DFT results

Task: estimate the r²SCAN result for orthorhombic Ca3 Hg1 (Cmcm).
Answer: density 3.765 g/cm³, mean distance to the nearest neighbour 3.168 Å, lattice constant a 4.120 Å, lattice constant b 13.47 Å, lattice constant c 10.20 Å and mean distance from the Hg site to its 8 nearest neighbours 3.248 Å

Q: What does r²SCAN give for Ir4Au5 (I4/mmm)?
A: The density is 19.79 g/cm³, the mean distance to the nearest neighbour is 2.702 Å, the lattice constant a is 10.35 Å, the lattice constant c is 2.747 Å and the mean distance from the Au site to its 10 nearest neighbours is 2.815 Å.